{"formula": "bare cubic TaN(100), distorted", "case": "surface Ta atom (bonded to 5 N, and to F of the adsorbate; 0.7 Å below the adsorbate-free surface's top heavy atom; one of 3 alike) beside intact adsorbed SiF4, coverage 0.65 per nm²", "xc": "r2SCAN ΔSCF on r2SCAN+rVV10 geometries", "remark": "its lab check passed, but had no case like this; the thin slab distorts; the surface is metastable, as it has a lower form; partly dissociated, with a bond stretched by over 18%; the slab is probably too thin, so it may be 0.4 eV off", "tantalum 4f7/2 core-electron binding energy shift (ΔCEBE) from the same level in the substrate [eV]": 0.04, "Ta 4f7/2 BE shift from the substrate line (initial-state part only) [eV]": -0.13, "relaxation contribution to the Ta 4f7/2 chemical shift with respect to the substrate peak [eV]": 0.17}
{"formula": "clean Ge(100)-p(2×2) surface with asymmetric dimers", "case": "Ta atom (in C8H24N4Ta; bonded to 4 N, and to Ge of the surface) of reacted Ta(NMe2)5 (split into C8H24N4Ta (on Ge) and C2H6N (on Ge)), coverage 0.78 per nm²", "xc": "PBEsol ΔSCF on r2SCAN+rVV10 geometries", "remark": "not checked against measurements; other products may be lower; less sure, as electrons probably drifted into a level that the hole pulls down; less sure for a transition metal in a compound", "chemical shift of the Ta 4f7/2 binding energy relative to Ta bonded to 5 N in gaseous Ta(NMe2)5 [eV]": -0.01}
{"formula": "pristine (1̄11) facet of m-ZrO₂", "case": "Ta atom (bonded to 5 N, and to O of the surface) of intact adsorbed Ta(NMe2)5, coverage 0.75 per nm²", "xc": "HSE06 ΔSCF on r2SCAN+rVV10 geometries", "remark": "not checked against measurements; partly dissociated, with a bond stretched by over 18%; less sure for a transition metal in a compound", "chemical shift of the Ta 4f7/2 binding energy relative to Ta bonded to 5 N in gaseous Ta(NMe2)5 [eV]": 0.88}
{"formula": "amorphous Ta2O5 with 4.7 OH per nm²", "case": "surface Ta atom (bonded to 5 O, and to Br of the adsorbate; 1.9 Å below the adsorbate-free surface's top heavy atom) beside reacted HBr (split into Br (on Ta) and H (on O)), coverage 0.79 per nm²", "xc": "PBEsol ΔSCF on r2SCAN+rVV10 geometries", "remark": "its lab check passed, but had no case like this; one small patch, and a learned potential made the glass; the surface is metastable, as it has a lower form; other products may be lower; less sure for a transition metal in a compound", "tantalum 4f7/2 core-electron binding energy shift (ΔCEBE) from the same level in the substrate [eV]": -0.01}